Simulation summary

With DFT (PBE), we obtain for Na3BiO4 (P2/c) a density of 5.20 g/cm³, an energy above competing phases of -63 meV/atom and a cohesive energy of 3.65 eV/atom.

With r2SCAN+U, we obtain for MnF3 (R-3m) a formation energy of -2.61 eV per atom. Experimentally, MnF3 (C2/c) has a formation enthalpy of -256 kcal/mol (298 K, mass spectrometry and calorimetry).

With r2SCAN meta-GGA, we obtain for Pd3Se2S4 (C2/c) (remark: the crystal is unstable) an energy given off on taking up O2 of 3.12 eV per molecule.

With DFT (PBE), we obtain for MgNaSb (P4/nmm, #129) a formation energy of -0.53 eV per atom.

Calculations on LaNH₂Te (Pnma, #62) with r2SCAN+rVV10 yield a volume of 18.9 Å³ per atom.

Calculations on SiP₂O₇ (P6₃/m, #176) with r2SCAN meta-GGA yield an electronic permittivity by r2SCAN of 2.51.

Calculations on MoNbLaKO₆ (P6₃/mmc, #194) with r2SCAN meta-GGA yield a density of 5.89 g/cm³, an energy above competing phases of 77 meV/atom and a cohesive energy of 6.17 eV/atom.

With r2SCAN+rVV10, we obtain for Tl2TeSe4 (Pmn21) a density of 6.84 g/cm³ and a cohesive energy of 2.77 eV/atom.

Calculations on MnRhO4 (Cmmm) with r2SCAN meta-GGA yield a largest atomic moment of 2.44 μB, a magnetisation of 0.42 T, a size of the spin polarisation at Fermi level of 67 % and a lead of parallel spins over the best other order of 12 meV per magnetic atom.

Calculations on NiGd (P6₃/mmc, #194) with DFT (PBE) yield a density of 8.17 g/cm³, a cohesive energy of 4.35 eV/atom and a states at Fermi level of 0.78 per eV per atom. When NiGd (CrB type, Cmcm) is measured, the density is 8705 kg/m³ (polycrystal).

With r2SCAN+rVV10, we obtain for KSbS₃ (Pc, #7) a formation energy of -0.57 eV per atom.

Calculations on Ag₃O₄ (Pm3̄n, #223) with DFT (PBE) yield a magnetic moment of 0.00 μB per atom.

Calculations on Sr₂Cl₃ (P4₂/mcm, #132) (no spin) with r2SCAN meta-GGA yield a formation energy of -2.48 eV per atom.

With r2SCAN meta-GGA, we obtain for V₂FeSe₄ (Pm, #6) a computed band gap of 0.00 eV.

With r2SCAN meta-GGA, we obtain for SnCu₄Pd₂ (P4/nmm, #129) a density of 9.78 g/cm³, a cohesive energy of 4.01 eV/atom and a states at Fermi level of 0.244 per eV per atom.

Calculations on In₂Mn₃TeO₁₂ (C2, #5) with r2SCAN meta-GGA yield a shear modulus of 91 GPa and a Young's modulus of 234 GPa.